{"compound": "YLa3Si4O13", "space_group": "P-1", "system": "(100) surface", "method": "r²SCAN", "surface energy γ [J/m2]": 0.77}
{"compound": "BeBaTe2", "space_group": "I-42d", "system": "(101) surface", "method": "r²SCAN+rVV10", "surface energy γ [J/m2]": 0.52}
{"compound": "copper(II) metasilicate (CuSiO3)", "space_group": "P4/mbm", "system": "(410) surface", "method": "r²SCAN+U+rVV10", "remark": "may be polar", "surface energy γ [J/m2]": 0.26}
{"compound": "YAl3Te6", "space_group": "P-31c", "system": "(10-10) surface", "method": "r²SCAN+rVV10", "remark": "may be polar", "surface energy γ [J/m2]": 0.37}